Simulation summary

- H_i in the interfacial region of Al2O3 on Si(001), 6.3 Å into the amorphous Al2O3 from interface 1, the upper (001) face of Si against Al2O3, bonded to 1 O at charge +1, bonded to 2 Al at charge -1, Fermi level at the VBM of Si, against H2 molecules: DFT-HSE06 (remark: one site in one model; its depth differs with its charge; not checked against measurements) formation energy for a defect charge of -1 1.56 eV
- cubic MgO (magnesia) in Fm-3m, No. 225, substitutional Cr impurity at the Mg site (CrMg), charge +2, spin 1, about C2h symmetry, nucleus: Cr with 6 O at 1.92 to 1.99 Å, part of the defect and with the most spin: DFT-HSE06 (remark: not checked against measurements) ⁵³Cr quadrupole coupling constant 33.5 MHz, asymmetry of the EFG tensor 0.02
- a-HfOF2, reaction Hf(acac)3* + F* + Sn(acac)2(g) → Hf(acac)4* + SnF(acac)(g) at a top Hf atom (originally bonded to 6 F), 1.39 nm² surface cell: rev-vdW-DF2//r2SCAN+rVV10 (remark: not checked against measurements; a state may be metastable; crowded by its periodic images; one site of one small amorphous model) reaction energy ΔE for taking up the ligand 0.59 eV
- hcp Ru (11-24)[1-100] symmetric tilt grain boundary containing Cr, solute coverage of one atom per 0.65 nm²: DFT-PBEsol (remark: only its sign in r2SCAN was checked against measurements) Rice-Wang strengthening energy per solute atom (positive = strengthening, negative = embrittling), solute in its most stable site on either fracture surface 0.26 eV
- monoclinic hafnia in P21/c, No. 14, pair made of a substitutional Ti impurity at the Hf site and F at an interstitial site (Ti_Hf–F_i), charge -2, spin 1/2, about C1 symmetry, nucleus: F with 3 Hf at 2.19 to 2.37 Å and 5 O at 2.28 to 2.52 Å, part of the defect, 3.25 Å from the atom with the most spin: r2SCAN on HSE06 geometries (remark: in a test radical the isotropic part was over 25% off the all-electron value) isotropic part of the fluorine-19 hyperfine coupling 1.31 MHz, anisotropic ¹⁹F hyperfine constant b (A∥ = a + 2b) 3.51 MHz
- rock-salt ZnO with 8.33% of the cations replaced by Na and 4.17% of the O atoms removed for charge neutrality, fully relaxed, single Zn44Na4O46 SQS: HSE06 on r2SCAN+rVV10 geometries (remark: this method missed its lab check) calculated band-gap energy (counting any defect levels) 2.39 eV
- monoclinic zirconium dioxide, pair made of a substitutional Cl impurity at the O site and a substitutional Sc impurity at the Zr site (ClO–ScZr), charge +2, on the O site with 3 Zr at 2.05 to 2.16 Å, atom: O with 1 Cl at 1.73 Å, 2 Zr at 2.20 to 2.39 Å and 1 Sc at 2.34 Å, 1.7 Å from the defect: DFT-r2SCAN O Bader charge q (ground state) -0.94 e, change in O Bader charge relative to the perfect crystal 0.36 e
- elementary step CHNH* + * → HCN* + H* on Pt(111): harmonic transition-state theory on RPBE//rev-vdW-DF2 log10(kf/s⁻¹) at 200 °C 0.3, log10(kf/s⁻¹) at 300 °C 2.5, log10(kf/s⁻¹) at 400 °C 4.1, log₁₀(k_−1/s⁻¹), reverse step, per site with θ = 1 for each reacting adsorbate, T = 300 °C 5.0
- regular Si-Si bond near the SiO2/Si(001) interface (model 3), 1.6 Å into the Si from interface 1, total charge 0, reaction: Si-Si + H2S → Si-SH + H-Si: r2SCAN+rVV10 + transition-state theory with a kT/h prefactor (remark: one path at one site in one model; an end point may not be fully relaxed; more than one step, with one saddle converged; not checked against measurements) log10(kf/s⁻¹) with zero-point energy correction at 125 °C -12.5, log10(kf/s⁻¹) with zero-point energy correction at 400 °C -1.9
- HfAl2O5 (amorphous), one Ar atom, lowest-energy solute site in one amorphous cell, centred 2.03 Å from the nearest atom of the solute-free host, minimum solute–host separation r(Ar–O) = 2.67 Å: PBE0-D3(BJ) on r2SCAN+rVV10 geometries (remark: not checked against measurements; a learned potential made the glass; bonds of the glass change) gas insertion energy E_ins (w.r.t. the free gas, negative for binding) 1.51 eV
- a-Al2O3 (7.2 OH/nm²), surface O atom (bonded to Al, and to Ta of the adsorbate; accepting an H bond from O; 0.3 Å below the adsorbate-free surface's top heavy atom) beside reacted Ta(NtBu)(NEt2)3 (turned into C16H41N4Ta (with H2 from the slab, on O)), θ = 0.45 nm⁻²: r2SCAN on r2SCAN+rVV10 geometries (remark: one small patch, and a learned potential made the glass; the surface is metastable, as it has a lower form; other products may be lower) ground-state QTAIM charge of O -1.43 e, QTAIM charge of O in the presence of the core hole, including the hole's charge -0.84 e
- hexagonal WC (tungsten carbide) in P-6m2, No. 187, WC structure, (10-10) biaxial tension, equal in-plane strains, zero out-of-plane normal stress: DFT-r2SCAN (remark: not checked against measurements; approximate; only a few wavevectors were tested) ideal strength (true stress, limited by elastic instability) 61.7 GPa, biaxial ε_eng at instability onset 10.4 %
- bare r-TiO2(110) (rutile phase), Cl atom (in ClMoO2; bonded to Mo) of reacted MoO2Cl2 (split into ClMoO2 (on O and Ti) and Cl (on Ti)), θ = 0.87 nm⁻²: r2SCAN on r2SCAN+rVV10 geometries (remark: other products may be lower) ground-state QTAIM charge of Cl -0.44 e, QTAIM charge of Cl in the presence of the core hole, including the hole's charge 0.16 e, Bader electrons gained by the adsorbate upon core-hole creation (overestimates the charge transfer) 0.26
- ZB indium(III) phosphide, antisite In on the P sublattice (InP), +1 charge state, S = 3/2, nearly tetrahedral (Td) symmetry: DFT-HSE06 total net spin on indium atoms 1.99 electrons, total net spin on phosphorus atoms 1.01 electrons
- wet-etch scission of the Si-Si bond of the Si-rich SiN_x model cluster SiH2(NH2)-SiH3 by HF2⁻, 3 added explicit waters, c(etchant) = 1 mol/L, along the associative path: LC-ωPBE-D3(BJ)/SMD//B3LYP-D4 (remark: this method missed its lab check) relative Gibbs energy of IM3 at 25 °C (bond broken, new group bound to the center, separated reactants = 0) 18.6 kJ/mol, ΔG_TS4 relative to the sum of the isolated reactants (H transfer, T = 25 °C) 30.3 kJ/mol, Gibbs energy ΔG of the post-reactive complex relative to the reactants at infinite separation (25 °C) -115.6 kJ/mol
- 4H-SiC (P63mc) with S on 6.25% of the C sites (3.0×10²¹ cm⁻³), periodic array of neutral dopants, site beside 4 Si (hexagonal), at the undoped r2SCAN lattice, site symmetry 3m, no spin-orbit coupling: LAK on r2SCAN geometries (remark: not checked against measurements; the structure may be peculiar to so small a cell; another form is close in energy, and other methods may prefer it; one dopant per cell can't show mixed charge states) number of free carriers each dopant contributes to the host bands 0.00
- MoO2I2 adsorbed on Mo(110) with a precoverage of 3.6 C2H5 nm⁻², surface cell area 1.12 nm²: optB88-vdW//rev-vdW-DF2 (remark: the same calculation in rev-vdW-DF2 missed its lab check on clean surfaces; it may split as it lands) coverage-induced change in adsorption energy from the clean surface (positive if weaker) 0.88 eV
- reaction Rh(acac)(cod)* → Rh(acac)* + cod* on Rh(211) precovered with 5.6 Al per nm², 1.78 nm² cell, acac: acetylacetonate, cod: 1,5-cyclooctadiene: harmonic transition-state theory on optB88-vdW//rev-vdW-DF2 (remark: the same calculation in rev-vdW-DF2 missed its lab check on clean surfaces' barriers; it may split as it lands; may be too fast, as any rise to the separated fragments isn't counted) log10(kf/s⁻¹) at 200 °C 4.4, log10(kf/s⁻¹) at 300 °C 6.1, log10(kf/s⁻¹) at 400 °C 7.2
- amorphous Ga2O3, O atom (bonded to 3 Ga; 2.64 Å from the defect) at an O vacancy holding two H (charge +2; as one H on metal and a hydroxyl; the missing O was bonded to 3 Ga; nearest metals Ga at 1.7 Å, Ga at 2.1 Å, Ga at 2.9 Å, Ga at 3.3 Å and Ga at 3.4 Å): DFT-r2SCAN (remark: such values missed their lab check; a learned potential made the glass) ¹⁷O C_Q 5.44 MHz, asymmetry ηQ of the quadrupole coupling tensor 0.24
- amorphous gallium-zinc oxide (1:2 Ga:Zn), O atom (bonded to 4 Zn; 3.20 Å from the defect) at interstitial H (charge +1; as a hydroxyl; nearest metals Zn at 2.4 Å, Ga at 2.4 Å, Zn at 2.5 Å, Zn at 2.7 Å and Ga at 2.9 Å): LAK on r2SCAN geometries (remark: such values missed their lab check; a learned potential made the glass) ¹⁷O C_Q 2.18 MHz
- Bi at the Mo(110)/TiN(001) coincidence interface, Mo replaced by a solute atom 3.2 Å from the interface, coverage one solute per 0.84 nm², 12 and 10 surface cells matched, relative rotation 26.2°, TiN strained -1.9% and -4.1%: DFT-r2SCAN (remark: not checked against measurements; an idealized interface, with no sites tried inside the TiN) segregation energy ΔE_seg from a bulk Mo substitutional site (negative if bound) -1.21 eV
- cubic Zn3MgSe4 in P-43m, No. 215, substitutional Ti impurity at the Mg site (TiMg), chemically ordered alloy: r2SCAN with HSE06 band edges (remark: less sure for a partly filled d or f shell; the host's gap may be too narrow; this method missed its lab check) charge-state transition level (1+/2+) referenced to the VBM 0.87 eV, charge-state transition level (1+/2+) under the CBM 1.77 eV, charge-state transition level (0/1+) referenced to the VBM 1.68 eV, charge-state transition level (0/1+) under the CBM 0.96 eV
- polar orthorhombic (Pca21) HfO2 with Ca on 3.12% of the cation sites and W on 3.12% of the cation sites, all stresses relaxed to zero, one SQS model Hf30CaWO64, homogeneous (not domain-wall) switching with polar and spacer layers swapped: DFT-r2SCAN (remark: not checked against measurements) energy of the polarization-reversed state with respect to the starting state, for a fixed dopant arrangement 0.5 meV per formula unit, spontaneous polarisation along c, taken as half the switched charge 51.1 μC cm⁻²
- fluorinated hexagonal La2O3(0001), with 15.0 F per nm², band of the antisymmetric La-O stretch of O bonded to three La (one mode per cell), cell area 1.2 nm²: rev-vdW-DF2 (remark: such values missed their lab check in r2SCAN+rVV10; one of several forms of this termination) wave number (harmonic) 475 cm^-1